Simulation summary

We ran PBE on TiTaGe2 (Pmm2) (+3.6% biaxial strain in the (001) plane, other dimensions held) and found that its density of states within about 0.2 eV of the Fermi level is 0.489 states/eV per atom and its mean Fermi velocity is 5.810 10⁵ m/s.
When GePtRuSi (P4mm) is calculated with PBEsol, the magnetic moment is 0.10 μB per atom.
We ran rigid-ion Morse (force field) on BaCaTi2O6 (Amm2) (-1.5% biaxial strain in the (001) plane) (remark: doubtful) and found that its volume is 11.9 Å³ per atom.
We ran GW (G₀W₀@PBE) on zinc-blende GaP (F-43m) and found that its calculated band gap is 2.19 eV. Measurements on it find a band gap of 2.24 eV (sphalerite, 298 K).
When scheelite-type potassium pertechnetate (P = 6 GPa) is calculated with PBE, the calculated band gap is 3.23 eV.
We ran SevenNet-0 (machine-learned potential) on Ba2InLiO4 (P4/mmm) and found that its volume is 18.7 Å³ per atom.
When HfN4Ti2Zr (Pmmm) (+2.4% (100) biaxial strain) is calculated with PBEsol, the density of states within about 0.2 eV of the Fermi level is 0.419 states/eV per atom, the energy relative to the unstrained cell is 20.88 meV/atom and the mean in-plane stress, positive in tension is 12.76 GPa.
When MgMn4O8 (R-3m) is calculated with LDA, the density of states within about 0.4 eV of the Fermi level is 0.391 states/eV per atom, the spin polarisation near the Fermi level is -94.30 % and the largest spin moment on one atom is 2.267 μB.